Computed values

Sr5SeS4 (I4/mmm) / hybrid DFT (HSE06) / calculated smallest valence-to-conduction band separation at the same k-point 3.33 eV
BeZnGe$_{2}$As$_{4}$ (I-42m) / r2SCAN+rVV10 / volume per atom 20.8 Å³ per atom
ZnAlAsS(11-20) slab (R3m) / r2SCAN+rVV10 / surface energy γ 0.79 J/m2
BiCo2O6 (P-31m), neutral O vacancy, O-rich / DFT (r2SCAN) / defect formation energy 1.65 eV